Compound  Space group  measured  Theory  Formation energy from the elements [eV per atom]
Fe$_{2}$N  P-3m1  Fe2N (ζ orthorhombic, Pbcn): formation enthalpy -0.9 kcal/mol  DFT (r2SCAN)  -0.01
SmRh$_{3}$O$_{6}$  C2/m  -  DFT (r2SCAN)  -1.59
Cs2InSb2  Pnma  -  r2SCAN+rVV10  -0.57
ReRu$_{3}$Si$_{4}$  Im-3m  -  DFT (r2SCAN)  -0.53
PtAlO4  I41md  -  DFT (r2SCAN)  -1.68
Mg5Ga6O14  C2/m  -  DFT (r2SCAN)  -2.44
CdSbP  P4$_{1}$2$_{1}$2  -  hybrid DFT (HSE06)  -0.07
Lu2Ge3O9  P213  -  r2SCANh  -2.56
Ta3Mn  P4/mmm  -  DFT (r2SCAN)  -0.02
CrCoB$_{3}$  Cmcm  -  DFT (r2SCAN)  -0.32
NaCoPtO$_{4}$  Pmmn  -  DFT (r2SCAN)  -1.21
K$_{2}$Sb$_{4}$S$_{7}$  C2/c  -  r2SCAN+rVV10  -0.67